DFT results

r²SCAN gives the (001) surface of LiO2 in Pbca (11.0 Å film) an electron affinity of 4.68 eV.
HISS predicts that the (11-20) surface of Ba2IrNiZn6 in R-3m (13.2 Å film) has a work function of 3.19 eV.
HSE06 gives the (001) surface of TiAs in P213 (10.0 Å film) a work function of 4.31 eV.
HSE06 gives a La5 N1 S4(100) slab in I4/mmm, tetragonal (8.1 Å thin film) a calculated band gap of 0.00 eV.
LDA gives S4 Sn1 Ti1 in Pnc2, orthorhombic a density of states within about 0.4 eV of the Fermi level of 0.275 states/eV per atom.
r²SCAN gives Mg4 Sc1 Zn5 in P4/mmm, tetragonal a volume of 17.5 Å³ per atom.
HISS predicts that the (010) surface of Mn5FeCo6 in Cmmm (11.9 Å film) has a work function of 3.98 eV.
PBEsol gives W at the Mn position in Heusler MnCo₂Si in Fm3̄m, cubic (on 1 of 8 sublattice sites) a substitution energy of 1.48 eV.
r²SCAN predicts that Br at the Te position in Ag3 Si1 Te4 in I4̄2m, tetragonal (on 1 of 16 sublattice sites) has a substitution energy of -0.79 eV.
r²SCAN gives Au at the Ru position in L12 NbRu₃ (on 1 of 24 sublattice sites) a lattice constant a of 3.879 Å, a mean distance from the doped site to its 12 nearest neighbours of 2.786 Å and a change in volume per atom of 0.584 %.
HSE06 gives the (10-11) surface of Ni4Zn in R-3m (4.3 Å film) (remark: doubtful: it includes the strain energy of another functional's geometry) a surface energy of 1.45 J/m².
r²SCAN gives a neutral Rh vacancy (site 2 of 5) in WRh5 in Amm2 (36-atom cell) a density of states within about 0.4 eV of the Fermi level of 1.010 states/eV per atom.
PET-MAD-S 1.6 (machine-learned potential) gives Hg substituting for Zn in Cu2ZnSnS4 in I-42m (1 in 4) a substitution energy of 1.64 eV.
r²SCAN gives a Br1 Eu2 H3(112̄0) slab in P3̄m1, trigonal (7.9 Å thin film) an electron affinity of 1.55 eV.
PBEsol gives CdSnTe2 in P4/mmm (remark: doubtful) an energy of mixing from SnTe and CdTe in the Fm-3m structure of -6.698 meV/atom.
LDA gives a neutral Li interstitial defect in Ca1 O4 Sb2 in C2/m, monoclinic (28-atom supercell, referenced to the pure elements) (remark: doubtful: it includes the strain energy of another functional's geometry) a defect formation energy of -0.49 eV.